DFT results

compound & symmetry & method & computed distance of the quasiparticle gap (G₀W₀ with SOC) from 1.7 eV [eV] \\
\hline
Cs$_{2}$SeI$_{6}$ & Fm$\bar{3}$m, #225 & derived from G₀W₀@r2SCAN (with r2SCAN's spin-orbit coupling added) & 0.12 \\